Computed values

According to r2SCAN, a Zn atom (neighbours O at 1.92, 2.07, 2.12 and 2.18 Å; H at 1.97 Å; nearest metal Ga at 3.19 Å; 1.97 Å from the defect) at interstitial H (charge 0; as H on metal; nearest metals Zn at 2.0 Å, Ga at 2.5 Å, Zn at 2.6 Å, Ga at 2.8 Å and Ga at 3.2 Å) in InGaZnO4 in the amorphous state (remark: a learned potential made the glass; the structure isn't a minimum in HSE06; this form is never the stable one in HSE06) has a s-orbital spin population in the atom's PAW sphere of -0.002 electrons, a p-electron spin moment of the atom within its PAW sphere of 0.000 electrons and a n_d↑ − n_d↓ in the atom's PAW sphere of 0.021 electrons.